Calculated properties

According to GGA-PBE, a freestanding sheet of GeTe (remark: without LO-TO splitting) has a highest-frequency Γ mode without LO–TO splitting of 196 1/cm.
According to GGA-PBEsol, Mg2Zn3O5 in Imm2 (ε_biax = +3.6% in the (010) plane, all other strains zero) has a strain energy of 27.14 meV atom⁻¹ and a mean in-plane normal stress in the tension-positive convention of 9.706 GPa.